Calculated properties

According to r²SCAN+rVV10, PdHfS2 (P3m1, no. 156) has an enthalpy of formation of -1.2 eV/atom.

At the r²SCAN+rVV10 level, Nb3C2Se2 (P63mc) shows an enthalpy of formation of -0.8 eV/atom.